Simulation summary

Task: estimate the DFT (r2SCAN) result for La$_{3}$SbSe$_{2}$ in Immm.
Answer: imaginary part of the interband dielectric function averaged over 800–2500 nm 1.7, mean absorption cross section per unit volume of a small sphere in water at wavelengths from 700 to 1350 nm 22.2 μm² per μm³ and mean absorption cross section per unit volume of a small sphere in water at wavelengths from 400 to 700 nm 12.7 μm² per μm³

Q: What does DFT (r2SCAN) give for Fe5Co4Ge in C2/m?
A: The imaginary part of the interband dielectric function averaged over 800–2500 nm is 38.5, the mean absorption cross section per unit volume of a small sphere in water at wavelengths from 700 to 1350 nm is 5.0 μm² per μm³ and the mean absorption cross section per unit volume of a small sphere in water at wavelengths from 400 to 700 nm is 13.7 μm² per μm³.

Q: What does DFT (r2SCAN) give for Ta$_{2}$Cr$_{2}$C$_{3}$ in R$\bar{3}$m?
A: The imaginary part of the interband dielectric function averaged over 800–2500 nm is 46.1, the mean absorption cross section per unit volume of a small sphere in water at wavelengths from 700 to 1350 nm is 3.28 μm² per μm³ and the mean absorption cross section per unit volume of a small sphere in water at wavelengths from 400 to 700 nm is 15.0 μm² per μm³.

Q: What does r2SCAN+rVV10 give for Sc$_{5}$S$_{7}$ in C2/m?
A: The imaginary part of the interband dielectric function averaged over 800–2500 nm is 4.4, the mean absorption cross section per unit volume of a small sphere in water at wavelengths from 700 to 1350 nm is 6.6 μm² per μm³ and the mean absorption cross section per unit volume of a small sphere in water at wavelengths from 400 to 700 nm is 2.3 μm² per μm³.

Q: What does DFT (r2SCAN) give for Sr$_{3}$Pt$_{3}$Si in Pmmn?
A: The imaginary part of the interband dielectric function averaged over 800–2500 nm is 25.0, the mean absorption cross section per unit volume of a small sphere in water at wavelengths from 700 to 1350 nm is 6.8 μm² per μm³ and the mean absorption cross section per unit volume of a small sphere in water at wavelengths from 400 to 700 nm is 22.3 μm² per μm³.

Task: estimate the DFT (r2SCAN) result for Hf2CoIn in C2/m.
Answer: imaginary part of the interband dielectric function averaged over 800–2500 nm 35.4, mean absorption cross section per unit volume of a small sphere in water at wavelengths from 700 to 1350 nm 5.3 μm² per μm³ and mean absorption cross section per unit volume of a small sphere in water at wavelengths from 400 to 700 nm 14.9 μm² per μm³

Task: estimate the DFT (r2SCAN) result for Zr$_{3}$SiC in Cmcm.
Answer: imaginary part of the interband dielectric function averaged over 800–2500 nm 20.4, mean absorption cross section per unit volume of a small sphere in water at wavelengths from 700 to 1350 nm 6.98 μm² per μm³ and mean absorption cross section per unit volume of a small sphere in water at wavelengths from 400 to 700 nm 14.4 μm² per μm³

Q: What does DFT (r2SCAN) give for Pt$_{3}$Si$_{2}$ in Cmcm?
A: The imaginary part of the interband dielectric function averaged over 800–2500 nm is 20.5, the mean absorption cross section per unit volume of a small sphere in water at wavelengths from 700 to 1350 nm is 5.7 μm² per μm³ and the mean absorption cross section per unit volume of a small sphere in water at wavelengths from 400 to 700 nm is 15.8 μm² per μm³.